Computed values

Crystal; Space group; Functional; Result; lab value
Ta3Ag; Pm-3m; r²SCAN; "electronic DOS in a window of about ±0.2 eV centered on the Fermi energy 1.117 states/eV per atom; average electron speed at the Fermi level 3.741 10⁵ m/s; direction-averaged ωp 5.633 eV; mean ρ0 × λ over crystal directions 7.120 10⁻¹⁶ Ω m²"; -
CsCl-type AlCo; -; GGA-PBEsol; "electronic DOS in a window of about ±0.2 eV centered on the Fermi energy 0.410 states/eV per atom; average electron speed at the Fermi level 3.253 10⁵ m/s; G_VRH 119.9 GPa; modulus of elasticity (Hill average) 298.8 GPa; C11 305.0 GPa; C12 141.5 GPa"; Young's modulus = 294 GPa (B2)
rock-salt ScP; Fm-3m; GGA-PBEsol; "electronic DOS in a window of about ±0.2 eV centered on the Fermi energy 0.131 states/eV per atom; G_VRH 67.18 GPa; modulus of elasticity (Hill average) 166.0 GPa; C11 241.8 GPa; C12 35.89 GPa; C44 50.13 GPa"; -
ZrHfCN; P3m1; WC; "electronic DOS in a window of about ±0.2 eV centered on the Fermi energy 0.310 states/eV per atom; average electron speed at the Fermi level 5.243 10⁵ m/s"; -